First-principles data

crystal & space group & system & functional & remark & result \\
\hline
molybdenum nitride (MoN) & Pnma & interstitial bromine (Br_{i}), another low-energy configuration, substitutional Br on the N sublattice with the ejected N left off-lattice, Br with 6 Mo and 9 N neighbors and 0.12 Å from the closest N site of the perfect crystal & r2SCAN & - & minimum Br-Mo distance 2.40 Å; minimum Br-N distance 2.84 Å \\
perovskite BaTiO3 with 6 Ca for Ba and 6 Zr for Ti in 8 formula units & - & one quasi-random cell, stress-free, space group Cc & r2SCAN+rVV10 & not checked against measurements & average bond length at the Ba sites 2.816 Å; shortest Ba bond length 2.585 Å; effective coordination number (ECN) of barium 9.8; maximum barium offset with respect to its site in the ideal structure 0.07 Å; average bond length at the Ca sites 2.467 Å; shortest Ca bond length 2.288 Å \\
α-quartz SiO2 & P3221 & substitutional boron impurity at the silicon site next to a substitutional germanium impurity at the silicon site (BSi–GeSi), spin state with total moment 1 μB for defect charge 0 and 0 μB for defect charge -1 & r2SCAN & such energies were too low in their lab check & vertical PL energy, conduction band electron captured by the defect at q = 0 3.37 eV; vertical photoionization energy for hole emission from charge state 0 3.23 eV \\
HF2⁻ attack on a SiH2(GeH3)-OH cluster representing SiGe with Si–O bond rupture in aqueous medium & - & 1 M etchant, 3 more waters treated explicitly, associative channel & ωB97M-V/SMD//B3LYP-D4 & this method missed its lab check; no saddle was found, so a constrained structure stands in for it & Gibbs free energy of the first transition state (Si-F bond formation) relative to the separated reactants at 25 °C 52.1 kJ mol⁻¹; G(TS3, Si-O breaking) − ΣG(isolated reactants) at 25 °C 30.4 kJ mol⁻¹ \\
CH3CH(CH3)OH on acac-precovered Ru(0001) (2.5 acac/nm²) & - & 1.59 nm² cell, acac: acetylacetonate & rev-vdW-DF2 & this method missed its lab check on clean surfaces; the clean surface's cell may differ in width & adsorption energy relative to that on the clean surface (positive = destabilized) 0.04 eV \\
indium-doped ZnSe (F-43m) with a dopant concentration of 3.4×10²⁰ atoms/cm³ (1.56% of the zinc replaced) & - & periodically repeated neutral dopants, lattice constants fixed at the undoped r2SCAN values, no SOC & r2SCAN & the same calculation in HSE06 missed its lab check & absorption-edge blueshift of the pristine host in the rigid-band approximation (RBA) at equivalent electron doping 0.953 eV; m*e,opt of the undoped host in the RBA at matched carrier density 0.300 mₑ; ħω_p (unscreened, undoped host in the RBA, equal electron density) 1.26 eV \\
O vacancy with added N near the interface of orthorhombic HfO2(100) on amorphous SiO2 & - & depth into orthorhombic HfO2 from interface 1: 0.7 Å & r2SCAN & one site in one model; the same calculation in HSE06 missed its lab check & Et − EV (+2/+1, o-HfO2) 1.58 eV; Et − EV (+1/0, o-HfO2) 1.87 eV; Et − EV (0/-1, o-HfO2) 2.18 eV \\
gaseous VOBr3 & - & name: tribromooxovanadium & G0W0@ωB97X-D3(BJ)//ωB97X-D3(BJ) & not checked against measurements & BE of occupied level 1 (levels counted from the highest, degeneracies grouped) 10.8 eV; BE of occupied level 2 (levels counted from the highest, degeneracies grouped) 11.1 eV; BE of occupied level 3 (levels counted from the highest, degeneracies grouped) 11.8 eV; BE of occupied level 4 (levels counted from the highest, degeneracies grouped) 12.1 eV; BE of occupied level 5 (levels counted from the highest, degeneracies grouped) 12.7 eV; BE of occupied level 6 (levels counted from the highest, degeneracies grouped) 13.2 eV \\
β2(2×4) reconstruction of otherwise bare GaAs(001) & - & reaction PH3(g) + Cl* → PH2* + HCl(g) (exchange with a surface group; the molecule's H atom bonds to the surface group's Cl atom, and the rest of the molecule stays on the surface) at a surface Ga atom at the trench's edge, neighbouring As site occupied by H, cell area 2.55 nm² & HSE06-D3(BJ)//r2SCAN+rVV10 & not checked against measurements; a higher saddle may lie on the way; the barrier may be largely the molecule's release from another site; the path ends above the lowest product, and the step's own rise may be far lower & maximum uphill energy along the full pathway through desorption, from any state to any later one 2.32 eV \\
a 6-atom Mg cluster on Ag(111) & - & unreacted with the surface & r2SCAN+rVV10 & this method missed its lab check & flat-lying to heaped or upright conversion energy 0.21 eV \\
m-HfO2 & - & substitutional barium impurity at the hafnium site next to a vacant oxygen site (BaHf–VO), O site surrounded by 3 Hf atoms averaging 2.08 Å away, m_tot(q = -1) = 1 μB, m_tot(q = -2) = 0 μB & HSE06 + one-dimensional multiphonon theory & depends on where the coupling is taken; such values missed their lab check badly, and real capture can be far faster & direct nonradiative multiphonon electron capture cross section at T = 300 K, initial charge state -1 1.4e-19 cm²; direct nonradiative multiphonon electron capture cross section at T = 150 K, initial charge state -1 3.1e-20 cm²; direct nonradiative multiphonon electron capture cross section at T = 450 K, initial charge state -1 2.8e-19 cm²; Cn (300 K, direct multiphonon capture, defect charge q = -1 before capture) 1.3e-12 cm³/s; Eσ for electron capture near 300 K, initial charge state q = -1 0.05 eV \\
pristine Ir(111) & - & surface Ir atom (bonded to H and 9 Ir; level with the adsorbate-free surface's top heavy atom; one of 2 alike) beside reacted SiH2(NHtBu)2 (split into C8H20N2Si (on Ir) and 2 × H (on Ir)), adsorbate coverage of 0.63 per nm² & r2SCAN ΔSCF on r2SCAN+rVV10 geometries & its lab check passed, but had no case like this; other products may be lower & Ir 4f7/2 BE (vs. EF, one-point calibration to experiment) 60.34 eV; Ir 4f7/2 relative binding energy (substrate line set to zero) -0.47 eV; Ir 4f7/2 CLS in the initial-state approximation, relative to the substrate peak -0.49 eV; final-state contribution to the Ir 4f7/2 core-level shift relative to the substrate peak 0.02 eV \\
Zn/Hf co-substituted wurtzite AlN with cation-site fractions of 8.33% Zn and 8.33% Hf & - & (0001) layer, -2% biaxial strain, one quasi-random Al40Zn4Hf4N48 structure, lowest polarization-inversion path found with no constraint on the path, 48 formula units & r2SCAN & not checked against measurements & transition-state energy for polarization switching, relative to the initial polar state 90.2 meV per formula unit \\
isolated Co adatom at the A-type step (square microfacet) of Au(111) & - & - & transition-state theory on RPBE with r2SCAN+rVV10's prefactor & the same calculation in r2SCAN+rVV10 missed its lab check on barriers; only a scale, as the barrier is under 3 kT & terrace site-to-site jump frequency per path at 250 °C 1.3e+11 s⁻¹; terrace site-to-site jump frequency per path at 400 °C 2.4e+11 s⁻¹ \\
bixbyite-phase In2O3(111) after hydroxylation, with 3.4 OH/nm² in bridging positions & - & N atom (in C6H18N3Ti; bonded to 2 C and Ti, and to In of the surface; one of 2 alike) of the adsorbed product of the step O-H* + Ti(NMe2)4 → O-Ti(NMe2)3* + HNMe2, adsorbate coverage of 0.56 per nm² & PBEsol ΔSCF on r2SCAN+rVV10 geometries & not checked against measurements; the product may have lower forms & N 1s binding energy shift relative to N bonded to 2 C and Ti in gas-phase TDMAT -0.47 eV \\
gas-phase ligand exchange Ti(CH3)Cl3 + Al(N(CH3)2)3 → Ti(N(CH3)2)Cl3 + Al(N(CH3)2)2(CH3) & - & - & PW6B95-D3(BJ)//ωB97X-D3(BJ) & not checked against measurements & activation enthalpy ΔH‡ at 298 K for the singlet pathway from isolated reactants -26.9 kJ mol⁻¹ \\